Formula, System, Functional, Remark, Result
amorphous InGaZnO4, "Zn atom (bonded to 4 O at 1.96 to 2.07 Å), defect-free, quenched sample 6", HSE06 on r2SCAN geometries, such values missed their lab check; a learned potential made the glass, C_Q(⁶⁷Zn) -15.5 MHz
amorphous In-Ga-Zn-O (In:Ga:Zn = 2:2:1), "Zn atom (bonded to 4 O at 1.95 to 2.04 Å), defect-free, melt-quenched sample 4", LAK on r2SCAN geometries, such values missed their lab check; a learned potential made the glass, C_Q(⁶⁷Zn) -4.4 MHz
amorphous In-Ga-Zn-O (In:Ga:Zn = 1:1:4), "Zn atom (neighbours O at 1.93, 1.94 and 2.12 Å; H at 1.64 Å; nearest metal Zn at 2.90 Å; 1.64 Å from the defect) at an O vacancy holding one H (charge +1; as H on metal; the missing O was bonded to 4 Zn; nearest metals Zn at 2.1 Å, Zn at 2.3 Å, Zn at 2.4 Å, Zn at 2.6 Å and Zn at 3.3 Å)", LAK on r2SCAN geometries, such values missed their lab check; a learned potential made the glass; includes a lasting rearrangement of the glass, C_Q(⁶⁷Zn) 22.4 MHz; quadrupole asymmetry parameter η 0.55
amorphous In-Ga-Zn oxide (In:Ga:Zn = 4:2:3), "Zn atom (bonded to 5 O at 2.01 to 2.33 Å), defect-free, quenched sample 3", DFT (r2SCAN), such values missed their lab check; a learned potential made the glass, C_Q(⁶⁷Zn) 35.7 MHz; quadrupole asymmetry parameter η 0.15
amorphous Ga-Zn mixed oxide with a molar Ga-to-Zn ratio of 2:1, "Zn atom (bonded to 4 O at 1.90 to 2.08 Å), defect-free, melt-quenched sample 1", r2SCAN with semicore states, such values missed their lab check; a learned potential made the glass, C_Q(⁶⁷Zn) -16.7 MHz
amorphous In-Zn mixed oxide with a molar In-to-Zn ratio of 1:3, "Zn atom (with a share of the trapped electrons; neighbours O at 1.94 and 2.10 Å; nearest metal Zn at 2.40 Å; 4.4 Å from the defect) at an O vacancy holding one H (charge -1; as H on metal; the missing O was bonded to 2 In and 2 Zn; nearest metals Zn at 1.8 Å, In at 2.0 Å, In at 2.3 Å, Zn at 2.4 Å and Zn at 3.3 Å)", DFT (r2SCAN), "such values missed their lab check; a learned potential made the glass; it may ionize in a larger cell; metals trap two of the electrons, and in HSE06 such forms are almost never as stable as charge +1", C_Q(⁶⁷Zn) 34.1 MHz; quadrupole asymmetry parameter η 0.85
amorphous In-Ga-Zn-O (In:Ga:Zn = 2:1:2), "Zn atom (bonded to 4 O; 3.74 Å from the defect) at interstitial H (charge -1; as a hydroxyl; nearest metals Ga at 2.5 Å, Ga at 2.6 Å, Zn at 2.7 Å, Zn at 2.7 Å and Zn at 3.0 Å)", LAK on r2SCAN geometries, "such values missed their lab check; a learned potential made the glass; it may ionize in a larger cell; metals trap two of the electrons, and in HSE06 such forms are almost never as stable as charge +1; includes a lasting rearrangement of the glass", C_Q(⁶⁷Zn) -17.1 MHz
amorphous In-Ga-Zn oxide (In:Ga:Zn = 1:1:2), "Zn atom (bonded to 4 O; 3.78 Å from the defect) at an O vacancy holding two H (charge +2; as one H on metal and a hydroxyl; the missing O was bonded to 1 In and 3 Zn; nearest metals Zn at 2.0 Å, Zn at 2.0 Å, In at 2.1 Å, Zn at 2.4 Å and Zn at 3.6 Å)", DFT (r2SCAN), such values missed their lab check; a learned potential made the glass, C_Q(⁶⁷Zn) -12.3 MHz; quadrupole asymmetry parameter η 0.58
amorphous In-Ga-Zn-O (In:Ga:Zn = 2:1:1), "Zn atom (bonded to 4 O; 3.62 Å from the defect) at an O vacancy holding two H (charge +2; as one H on metal and a hydroxyl; the missing O was bonded to 1 In, 1 Ga and 1 Zn; nearest metals Ga at 1.8 Å, Zn at 2.1 Å, In at 2.1 Å, Ga at 3.0 Å and Zn at 3.6 Å)", LAK on r2SCAN geometries, such values missed their lab check; a learned potential made the glass; includes a lasting rearrangement of the glass, C_Q(⁶⁷Zn) -35.7 MHz
amorphous Ga-Zn mixed oxide with a molar Ga-to-Zn ratio of 1:2, "Zn atom (bonded to 4 O; 3.60 Å from the defect) at interstitial H (charge -1; as a hydroxyl; nearest metals Zn at 2.5 Å, Zn at 2.7 Å, Zn at 2.8 Å, Ga at 2.9 Å and Ga at 3.0 Å)", LAK on r2SCAN geometries, "such values missed their lab check; a learned potential made the glass; it may ionize in a larger cell; metals trap two of the electrons, and in HSE06 such forms are almost never as stable as charge +1", C_Q(⁶⁷Zn) 24.1 MHz
amorphous In-Ga-Zn oxide (In:Ga:Zn = 1:3:2), "Zn atom (bonded to 5 O; 3.66 Å from the defect) at interstitial H (charge -1; as a hydroxyl; nearest metals Ga at 2.4 Å, Zn at 2.5 Å, In at 3.1 Å, Ga at 3.4 Å and Zn at 3.7 Å)", HSE06 on r2SCAN geometries, "such values missed their lab check; a learned potential made the glass; it may ionize in a larger cell; metals trap two of the electrons, and in HSE06 such forms are almost never as stable as charge +1", C_Q(⁶⁷Zn) -13.7 MHz
amorphous In-Ga-Zn-O (In:Ga:Zn = 5:1:6), "Zn atom (bonded to 4 O; 3.82 Å from the defect) at an O vacancy holding two H (charge +2; as one H on metal and a hydroxyl; the missing O was bonded to 3 In; nearest metals In at 2.0 Å, In at 2.3 Å, In at 2.6 Å, In at 2.9 Å and In at 3.3 Å)", DFT (r2SCAN), such values missed their lab check; a learned potential made the glass, C_Q(⁶⁷Zn) 16.5 MHz; quadrupole asymmetry parameter η 0.88
amorphous In-Ga-Zn-O (In:Ga:Zn = 10:1:1), "Zn atom (bonded to 4 O; 2.52 Å from the defect) at interstitial H (charge -1; as a hydroxyl; nearest metals Zn at 2.5 Å, In at 2.6 Å, In at 2.7 Å, In at 3.4 Å and In at 3.6 Å)", HSE06 on r2SCAN geometries, "such values missed their lab check; a learned potential made the glass; it may ionize in a larger cell; metals trap two of the electrons, and in HSE06 such forms are almost never as stable as charge +1; includes a lasting rearrangement of the glass; the sign means little, as η is near 1", C_Q(⁶⁷Zn) -19.5 MHz